Computed values

compound	space group	case	functional	remark	result
Mo(NH)I$_3$* dissociation to MoNI$_3$* and H* on the Mo/N termination of β-Mo$_2$N(001)	-	-	rev-vdW-DF2	this method puts whole depositions too far uphill; the program warned about an electronic state	reaction energy with each species adsorbed separately -0.24 eV
wurtzite Al$_{0.67}$Sc$_{0.33}$N(0001) grown on Pt(111) and capped with Pd(111), under short-circuit conditions	-	8 cation planes thick, ordered alloy with zigzag chains of the rarer cation, fcc Pt and fcc Pd strained to fit the film, abrupt single-domain model, polarized away from the top interface	r2SCAN+rVV10	not checked against measurements	out-of-plane E-field in the film (negative if depolarizing) 0.6 MV/cm
planar-constrained hexagonal h-BeO with 25% of the cations replaced by Zn	-	stress-free, one quasi-random Be36Zn12O48 cell	DFT-r2SCAN	not checked against measurements	lattice parameter a 2.837 Å; c-axis lattice parameter 5.207 Å
amorphous In-Ga-Zn oxide (In:Ga:Zn = 1:4:1)	-	O atom (bonded to 1 In, 1 Ga and 1 Zn; 3.69 Å from the defect) at interstitial H (charge +1; as a hydroxyl; nearest metals Ga at 2.3 Å, In at 2.5 Å, In at 2.5 Å, Ga at 2.6 Å and Ga at 2.8 Å)	LAK on r2SCAN geometries	such values missed their lab check; a learned potential made the glass	¹⁷O quadrupole coupling C_Q (eQV_zz/h) 4.33 MHz
adsorbed Ag5 cluster on an α-cristobalite SiO$_2$(101) slab with areal densities of 2.4 nm⁻² for OSi(CH3)3 and 2.4 nm⁻² for OH	-	unreacted with the surface	r2SCAN+rVV10	this method missed its lab check; may include a change of the surface itself; an atom lies within the surface; the program warned about an electronic state; the flat form isn't level	ΔE(upright or heaped − flat-lying) 0.18 eV
reaction N$_2$H$_4$* + F* → NH$_2$NH* + HF* on Rh(111) precovered with 9.9 F per nm²	-	1.01 nm² cell	RPBE//rev-vdW-DF2	it binds differently on the clean surface	coverage-induced shift of the transition-state energy from its clean-surface value, both relative to the gas phase -0.26 eV
reaction Ti(CH2)(CH3)Cp2* → Ti(CH3)Cp2* + CH2* on N/Ti-terminated TiN(100)	-	-	RPBE//rev-vdW-DF2	the barrier may be too low, as DFT didn't follow the whole path; the top lies below the separated reactants or products	activation barrier relative to the adsorbed reactant 1.00 eV
gallium nitride	-	In–F defect pair (In$_{Ga}$–F$_{i}$), charge 0, spin 1/2, about C1 symmetry, nucleus: In with 4 N at 2.12 to 2.14 Å, part of the defect, 3.44 Å from the atom with the most spin	r2SCAN on HSE06 geometries	this charge is never the stable one; the sign means little, as η is near 1	quadrupolar coupling constant C$_Q$ of ¹¹⁵In 83.7 MHz
indium	I4/mmm	body-centred tetragonal structure, in shear on (011) along [100], other stresses relaxed	DFT-PBEsol	in r2SCAN the structure is unstable, or nearly so, even before it's strained; so low a stress is rough, and there may be a later peak; past the peak, where the crystal may have given way	true shear stress τ at γ = 3.9% 0.14 GPa
4-layer GaS with stacking sequence AbbA-BccB-CaaC-BccB	-	sites lettered from the bottom, anions in capitals	DFT (LDA)	not checked against measurements	absolute VBM position (referenced to the vacuum above) -5.797 eV; E$_C$ − E$_{vac}$,top -4.190 eV
orthorhombic molybdenum trioxide	-	interstitial Ar atom, in the growth that favours it most, with chemical potentials relative to the elements of 0 eV for Ar	r2SCAN+rVV10 with HSE06 band edges	a lower state may be missing; not converged with the cell's size; the defect may not keep this charge in a larger cell; not checked against measurements	defect formation energy of the -1 charge state for E$_F$ at the valence band edge 6.79 eV; defect formation energy of the -2 charge state for E$_F$ at the valence band edge 10.28 eV
gallium phosphide	-	N–vacancy defect pair (N$_{P}$–Va$_{P}$), charge +3	DFT-r2SCAN	such values missed their lab check, which had only other elements; one k-point can split like atoms by about 0.3 eV	defect-induced change in the 2p binding energy of one gallium atom 1.6 Å from the center of the defect (initial-state model, relative to the perfect crystal) 1.83 eV; ΔE$_B$(Ga 2p) relative to the perfect crystal (initial state, mean of 2 atoms 2.8 Å from the defect centre) 1.25 eV; ΔE$_B$(P 2p) relative to the perfect crystal (initial state, mean of 2 atoms 3.2 Å from the defect centre) 0.99 eV; ΔE$_B$(Ga 2p) relative to the perfect crystal (initial state, mean of 2 atoms 3.5 Å from the defect centre) 1.47 eV; defect-induced change in the 2p binding energy of one gallium atom 3.9 Å from the center of the defect (initial-state model, relative to the perfect crystal) 1.04 eV; ΔE$_B$(P 2p) relative to the perfect crystal (initial state, mean of 2 atoms 4.2 Å from the defect centre) 0.67 eV
theta-alumina	-	Ga–Si defect pair (Ga$_{Al}$–Si$_{Al}$), charge -1, C1 symmetry	DFT-r2SCAN	-	length of the shortest Si–O bond at the defect center 1.650 Å; total spin magnetic moment 0 μB
a-Ga-Zn-O (cation ratio Ga:Zn = 1:2)	-	Ga atom (neighbours O at 1.90, 1.91, 1.97 and 2.08 Å; H at 1.59 Å; nearest metal Ga at 2.90 Å; 1.59 Å from the defect) at an O vacancy holding two H (charge +2; as one H on metal and a hydroxyl; the missing O was bonded to 2 Ga and 1 Zn; nearest metals Ga at 1.9 Å, Ga at 1.9 Å, Ga at 2.9 Å, Zn at 3.0 Å and Zn at 3.3 Å)	LAK on r2SCAN geometries	such values missed their lab check; a learned potential made the glass	⁷¹Ga QCC (C_Q) 16.8 MHz; η$_Q$ 0.85
aluminum nitride	-	Zn–Zn defect pair (Zn$_{Al}$–Zn$_{Al}$), charge -1, spin 1/2, about Cs symmetry, nucleus: N with 4 Al at 1.88 to 1.90 Å, 2.95 Å from the atom with the most spin, mean of 2 alike	DFT-HSE06	-	l = 1 component of the spin population in the atom's PAW sphere 0.013 electrons
La-doped polar orthorhombic HfO$_2$ (Pca2₁) with La on 6.25% of cation sites and charge-compensating vacancies on 1.56% of O sites	-	(111) film at 0% biaxial strain, one quasi-random Hf30La2O63 cell, lowest unconstrained path found for polarization reversal in 32 formula units	r2SCAN+rVV10	the saddle is unconfirmed	volume per cation at the transition state 33.91 Å³; calculated band gap (at the transition state) 4.57 eV
hydroxylated β-Ga$_2$O$_3$(010) surface with 5.8 terminal and 5.8 bridging OH groups per nm²	-	Br atom (bonded to Ga of the surface; accepting 3 H bonds from O) of reacted HBr (split into Br (on Ga) and H (on O)), coverage 0.73 per nm²	PBEsol ΔSCF on r2SCAN+rVV10 geometries	not checked against measurements; other products may be lower	ΔBE(Br 3d5/2) vs. Br bonded to H in HBr(g) -3.64 eV
surface reaction Ir(acac)3(ads) → Ir(acac)2(ads) + acac(ads) on Ir(111) at an initial Si coverage of 7.4 nm⁻²	-	1.61 nm² cell, acac: acetylacetonate	rev-vdW-DF2	DFT didn't follow the whole path	stretched Ir-O bond length in the TS geometry (bond breaking) 2.03 Å; ν$_{imag}$ of the transition state (magnitude, slab frozen) 184 cm⁻¹; q$_{Bader}$(ads) at the TS -1.25 e; zero-point energy correction to the forward activation energy -0.04 eV
amorphous multicomponent oxide with In, Ga and Zn cations in a mole ratio of 1:1:2	-	Ga atom (bonded to 4 O; 3.74 Å from the defect) at an O vacancy (charge 0; the missing O was bonded to 1 Ga and 3 Zn; nearest metals Ga at 1.4 Å, Zn at 1.7 Å, Zn at 1.7 Å, Zn at 2.3 Å and Zn at 3.3 Å)	LAK on r2SCAN geometries	such values missed their lab check; a learned potential made the glass	⁷¹Ga QCC (C_Q) 21.9 MHz
amorphous multicomponent oxide with In, Ga and Zn cations in a mole ratio of 2:1:3	-	Zn atom (bonded to 4 O; 3.60 Å from the defect) at an O vacancy holding one H (charge -1; as H on metal; the missing O was bonded to 3 In and 1 Zn; nearest metals In at 2.0 Å, Zn at 2.4 Å, In at 2.4 Å, In at 2.5 Å and Zn at 2.9 Å)	HSE06 on r2SCAN geometries	such values missed their lab check; a learned potential made the glass; metals trap two of the electrons, and in HSE06 such forms are almost never as stable as charge +1; includes a lasting rearrangement of the glass; the sign means little, as η is near 1	C_Q(⁶⁷Zn) -18.7 MHz
aluminum arsenide	F$\bar{4}$3m	Mn on Al's site at the As core of the perfect 60° dislocation, Burgers vector 1/2⟨110⟩, line along ⟨110⟩, glide plane (111), core structure: glide set, with a 5/7 ring and a single period, one defect per 16.1 Å of line	HSE06 on r2SCAN geometries	the same calculation in r2SCAN missed its lab check in Si; includes the potential of a charged line, which depends on the cell	segregation energy to the dislocation with E$_F$ at VBM + 0.65 eV, sign chosen so that positive means attraction 1.29 eV; segregation energy to the dislocation with E$_F$ at VBM + 1.65 eV, sign chosen so that positive means attraction 0.48 eV
gaseous Al(OH2)	-	name: aquaaluminium	B2GP-PLYP-D3(BJ)//ωB97X-D3(BJ)	not checked against measurements; a structure keeps a stray imaginary mode; the neutral has a lower form; this method's vertical and adiabatic electronic energies are in an impossible order, so at least one is poor	AEA (anion rearranges) 2.76 eV
adsorbate-free Ru(0001)	-	band of the symmetric Ru-O stretch of O bonded to C and three Ru (mixed with the motion of the slab's own bonds; skeletal bend at Ru bonded to O and 9 Ru; one mode per cell) at the reacting site before the step OMe* → O* + CH3* (earlier: OMe is adsorbed alone), 1.0 nm² cell	DFT-PBEsol	-	d$_{avg}$ of the bonds involved in the stretching mode 2.136 Å
the reaction SiH3N(C(CH3)(NCH(CH3)2))(CH(CH3)2)* → SiH2N(C(CH3)(NCH(CH3)2))(CH(CH3)2)* + H* on Cu(111)	-	-	RPBE//rev-vdW-DF2	-	saddle-point energy with respect to the gaseous reactant 1.37 eV
ZrF$_4$ (bulk)	C2/c	etch reaction ZrF4(s) + en(g) → ZrF4(en)(g) (en = ethylenediamine)	ωB97M-V//r2SCAN+rVV10	only r2SCAN+rVV10 has a lab check's verdict	net reaction energy per atom removed 0.71 eV
zinc selenide	-	Fe-for-Zn substitution, in its lowest form at each charge	DFT-HSE06	not checked against measurements	relaxation volume of the defect with charge 0 1.8 Å³; slope of the defect formation energy versus biaxial strain in the (001) plane (tensile positive) for charge state 0 -6 meV/%; dE_f/dε (uniaxial stress ∥ [110], tensile ε > 0, q = 0) -3 meV/%
CHCC on the Al/Cu-terminated (101) facet of the θ phase of CuAl$_2$	-	-	r2SCAN+rVV10//rev-vdW-DF2	the same calculation in rev-vdW-DF2 missed its lab check; the surface itself rearranges	formation energy with CH$_4$(g) and H$_2$(g) as reference states 5.36 eV
antipolar orthorhombic (Pbca) HfO$_2$ doped with 12.5 cat.% Sc, charge-compensated by oxygen vacancies on 3.12% of the O sites	-	clamped to the polar phase's (111) plane at +2% biaxial strain, in its own lowest orientation, one quasi-random Hf28Sc4O62 cell	r2SCAN+rVV10	-	average effective coordination number of Sc 6.3; mean bond length around Sc 2.152 Å; average effective coordination number of Hf 6.5; mean bond length around Hf 2.134 Å; average effective coordination number of O 3.4; mean bond length around O 2.136 Å
rearranged form of amorphous Si3N4 with NH2 and NH, then modified (added HCl: 0.9 per nm²)	-	recoil ejection of Cl from the surface, kick along the outward normal to the Cl atom, which has 1 Cl-Si bond to the surface and lies 0.42 Å below the highest atom, 1.16 nm² cell at 0 K	r2SCAN+rVV10 on r2SCAN geometries	not checked against measurements; a learned potential made the glass	ΔE for removal of neutral Cl to infinity (all atoms frozen) 5.13 eV
amorphous multicomponent oxide with In, Ga and Zn cations in a mole ratio of 10:1:1	-	Ga atom (with a share of the trapped electrons; neighbours O at 1.91, 1.92 and 1.96 Å; nearest metal In at 2.80 Å; 1.59 Å from the defect) at an O vacancy with one H 3.3 Å away (charge -1; as H on metal; the missing O was bonded to 2 Ga and 1 Zn; the metals nearest to the vacant site are Ga at 1.6 Å, In at 2.0 Å, Ga at 2.2 Å, Zn at 3.3 Å and In at 3.7 Å)	LAK on r2SCAN geometries	such values missed their lab check; a learned potential made the glass; it may ionize in a larger cell; metals trap two of the electrons, and in HSE06 such forms are almost never as stable as charge +1; includes a lasting rearrangement of the glass	⁷¹Ga QCC (C_Q) -19.6 MHz; η$_Q$ 0.76
bulk InSb (F-43m) in which 6.25% of the indium sites are occupied by germanium (impurity density 9.0×10²⁰ cm⁻³)	-	periodic array of neutral dopants, at the undoped r2SCAN+rVV10 lattice, no spin-orbit coupling	HSE06 on r2SCAN geometries	not checked against measurements	calculated undoped host band gap 0.320 eV
AlOs	Pm$\bar{3}$m	suspended (100)-oriented film, 3.15 nm in thickness,, 21 atomic layers, both faces Al-terminated, 300 K, current along [010], by projection on atomic spheres	DFT-r2SCAN	-	ballistic conductance projected onto layer 7 from the top (Al), normalised to the total 0.3 %; ballistic conductance projected onto layer 8 from the top (Os), normalised to the total 10.5 %; ballistic conductance projected onto layer 9 from the top (Al), normalised to the total 0.3 %; ballistic conductance projected onto layer 10 from the top (Os), normalised to the total 10.7 %; ballistic conductance projected onto layer 11 from the top (Al), normalised to the total 0.3 %